Computed values

## cubic MgAl2 (space group Fd-3m), (001) biaxial strain, ε = +0.75%
MACE-MPA-0 (machine-learned potential) results
lowest q = 0 optical phonon frequency ν_opt (minus sign if imaginary): 108.6 1/cm

## tetragonal Ba2ZrTiO6 (space group P4/mmm)
PET-OMat-S+D3(BJ) (machine-learned potential) results
volume: 13.9 Å^3/atom

## monoclinic GaAl5P3As3 (space group Cm)
PET-OMat-S (machine-learned potential) results
ΔH_f: -0.52 eV per atom

## orthorhombic SnSi3Ge4 (space group Amm2)
GGA-PBE results
largest Ge–ligand distance in the first coordination shell: 2.612 Å

## rhombohedral Y2Sc2InN5 (space group R3m)
r²SCAN results
CBM effective mass: 0.38 m_0

## trigonal VSnS4 (space group P-3m1), +1% strain along the [1-100] axis, no transverse cell relaxation
PBE+D3(BJ) results
net magnetic moment μ: 0.17 μ_B/atom

## trigonal Cd2ZnSe3 (space group P3m1)
MACE-MPA-0 (machine-learned potential) results
isotropic shear modulus μ (Hill approximation): 15.18 GPa
Hill Young's modulus E_H: 40.81 GPa
elastic stiffness c11: 67.44 GPa
elastic stiffness c12: 32.33 GPa
elastic stiffness c13: 28.42 GPa
elastic stiffness c33: 79.34 GPa

## GdPtHgMg (space group F-43m)
PBEsol+U results
density of states within about 0.2 eV of the Fermi energy: 0.583 states/eV per atom
near-E_F spin polarization: 0.19 %
highest spin magnetic moment among all atomic sites: 6.928 μB

## monoclinic WMo3S6Se2 (space group Pm), [010] axis strained uniaxially by +0.5%
PET-OMat-S+D3(BJ) (machine-learned potential) results
strain energy: 0.276 meV per atom
uniaxial stress (tension positive): 0.944 GPa

## trigonal In2HfTiSi2 (space group P-3m1)
GGA-PBE results
calculated energy band gap: 0.00 eV

## hexagonal indium monophosphide (InP) (space group P-6m2)
GGA-PBE results
B_0: 63 GPa
lab value: InP (cubic, F-43m): bulk modulus 71 GPa

## Ta5NbN6 (space group P-62m)
rSCAN results
density of states within about 0.4 eV of the Fermi energy: 0.098 states/eV per atom